Simulation summary

K₂P₃ (Fmmm) by LAK → mass density 1.99 g/cc, energy relative to the most stable decomposition products -42 meV/atom